First-principles data

PBEsol predicts that Sr4Hf3ZrO12 (No. 83) has an enthalpy of mixing ΔH_mix from the I4/mcm end members SrHfO3 and SrZrO3 of 0.248 meV/atom.